Calculated properties

Task: estimate the DFT-r2SCAN result for Ti₂Eu₃O₇ (I4/mmm).
Answer: mass density 7.24 g cm⁻³, energy above the lowest-energy combination of other phases 1 meV per atom, atomisation energy per atom 6.39 eV per atom and density of states at the Fermi energy 0.38 per eV per atom

Q: What does DFT-r2SCAN give for GaGeO2 (R-3m)?
A: The volume is 12 Å³ per atom.